Compound & Symmetry & Functional & Remark & Result \\
\hline
Ba$_3$SbI$_3$ & No. 161 & r2SCAN+rVV10 & - & E$_f$ -1.8 eV atom⁻¹ \\
GaSe with 10^18 beryllium dopant atoms per cubic centimetre, synthesized at 600 °C with the anion share set to 1 & - & VASP (PBEsol) & - & log₁₀ of the free-hole density n$_h$ in cm⁻³ 17.54; base-10 logarithm of the compensating charge per cubic centimeter 14.95; log10 of the solubility limit in cm⁻³ 17.17; solute supersaturation Δμ 0.174 eV \\
TlPd$_2$Tm$_3$Dy$_2$ & No. 121 & DFT (r2SCAN) & 4f moments left out; the magnetic order is undecided & net magnetization 0.1 μ_B/atom \\
HfN electrode on 2.83-nm-thick HfO$_2$ and 0.5-nm-thick SiO$_2$ with a capping plane containing 1 Al and an oxygen plane containing 2 C and 1 N & - & VASP (PBE) & - & threshold voltage 0.315 V; log10 of the gate leakage current density -7.54 A/cm²; channel charge per unit area 5.67 10¹²/cm²; effective work function 4.52 eV \\